CH2C* → CH2* + C* on Mo(111); rev-vdW-DF2; C···C distance in the TS, breaking bond 2.04 Å; abs(ν_imag) at the TS, rigid slab 379 cm⁻¹; q_Bader(ads) at the TS -1.60 e; ZPE correction to the forward barrier -0.10 eV
SiH3SiHCl⁻ formation by electron attachment to gas-phase Si2H5Cl with loss of a neutral hydrogen atom, parent molecule: chlorodisilane; CCSD(T)//ωB97X-D3(BJ) (remark: not checked against measurements); reaction threshold energy from thermochemistry at 0 K 1.62 eV
TiB (space group Pnma); RPBE + Boltzmann transport (remark: the same calculation in r2SCAN missed its lab check); phonon-limited electron mean free path at 295 K along the a axis, calculated as ρλ divided by the phonon-limited resistivity 7.05 nm; λ_b at 295 K, electron mean free path from (ρλ)_b/ρ_ph,b 5.95 nm; c-axis electron mean free path at 295 K, ρλ/ρ_ph 6.94 nm; a-axis electron mean free path at 295 K (current-weighted average) 7.09 nm; λ_e along b (current-weighted, T = 295 K) 6.67 nm; electron mean free path along [001], weighted by contribution to the current, at 295 K 7.13 nm
subsurface B_i in Rh(111), energetically most favourable site 2.15–4.3 Å into the slab, at 1.8 B atoms per square nanometre; rev-vdW-DF2; lowest of the three vibrational frequencies of B (host atoms fixed) 625 cm⁻¹; frequency ν of the second stiffest of the three localized B modes with the host held fixed 627 cm⁻¹; B vib. freq. (fixed host, max. of 3 modes) 640 cm⁻¹
clean β-Si3N4(0001) surface, C atom (bonded to O, and to N and Si of the surface) of intact adsorbed CO, surface concentration Γ = 0.67 nm⁻²; r²SCAN+rVV10 (remark: the surface is metastable, as it has a lower form); bond length d(C-O) 1.34 Å; adsorbate–surface C–N bond length 1.33 Å; adsorbate–surface C–Si bond length 2.17 Å; vertical offset Δz from the highest non-H atom of the pre-adsorption surface 0.4 Å
amorphous Ta2O5 film surface with an areal OH density of 4.7/nm², HfCl4 adsorbed on a full inhibitor layer of trimethoxy(propyl)silane (bound by Si(nPr)(OMe)3 + H* → SiC5H13O2* + CH4O; 1.6 per nm²), less one molecule per cell,, surface cell area 1.27 nm², p = 10 Pa; transition-state theory on optB88-vdW//r²SCAN+rVV10 (remark: not checked against measurements; one patch of a glass that a learned potential made; the slab has a lower form; with estimated vibrations); log₁₀ of the equilibrium fractional surface coverage of the undissociated molecule at 250 °C, reactions excluded 0.0
cubic Si (space group Fd-3m, no. 227), Ni on an interstitial site at the Frank sessile partial dislocation of interstitial type, Burgers vector 1/3⟨111⟩, line along ⟨110⟩, fault plane (111), core structure: 5/7 ring, with every atom fourfold, one defect per 15.4 Å of line; r2SCAN; d_NN(Ni) at the dislocation core, q = 0 2.21 Å; q_Löwdin(Ni) at the dislocation core, defect charge q = 0 0.53 e; core-centre distance of the minimum-energy site, charge 0 1.8 Å; ΔV/V (Voronoi) of its most favorable site in the clean core (q = 0) 0.0 %
m-ZrO2, point defect B_Zr, q = -1, off-site relaxation to a geometry resembling B_i + neighboring vacancy; HSE06; interatomic distance between B and the closest of the oxygen atoms neighboring it or its unrelaxed position 1.35 Å; k_stretch(B–O) for the O closest to B among those adjacent to it or to its initial site 23.9 eV/Å²; interatomic distance from B to its 2nd nearest O among the neighbours of B and of its original site 1.37 Å; B–O stretching force constant for the 2nd nearest O atom among the neighbors of B and of its initial site 26.2 eV/Å²; boron–oxygen separation (3rd closest O atom neighbouring B or its initial position) 1.43 Å; longitudinal spring constant between boron and its 3rd nearest oxygen atom among the neighbors of its relaxed and initial positions 20.4 eV/Å²
Si(CH3)3(OC(CH3)(CHC(CH3)(O)))* on Co(0001); RPBE//rev-vdW-DF2 (remark: the same calculation in rev-vdW-DF2 missed its lab check); E_ads (negative if bound) 0.74 eV; formation energy w.r.t. CH4(g) + H2O(g) + SiH4(g) + H2(g) 7.82 eV
the reaction SiHOCH(CH3)2* → CH3CH(CH3)O* + SiH* on Si-terminated C54-TiSi2(111); r²SCAN+rVV10//rev-vdW-DF2 (remark: not checked against measurements); Δ_rE for separately adsorbed species 0.21 eV
gas-phase negative ion formation via e⁻ + ClF3 → ClF2 + F⁻; ωB97M-V//ωB97X-D3(BJ) (remark: not checked against measurements); reaction threshold energy from thermochemistry at 0 K -1.32 eV
hexagonal Pd2Si (space group P-62m, no. 189), unsupported (0001) film with a thickness of 0.55 nm, made, 3-atomic-layer slab, Pd/Si-terminated on both sides with an as-cut spacing of 1.75 Å to the next Pd/Si layer, transport along [1-100] at 300 K; PBEsol + non-self-consistent spin-orbit coupling on rescaled r²SCAN geometries (remark: not checked against measurements); Sharvin conductance per unit width with E_F shifted by -0.2 eV 2.57 G₀/nm; Sharvin conductance per unit width with E_F shifted by -0.1 eV 3.24 G₀/nm; Sharvin conductance per unit width with E_F shifted by +0.1 eV 6.36 G₀/nm; Sharvin conductance per unit width with E_F shifted by +0.2 eV 6.20 G₀/nm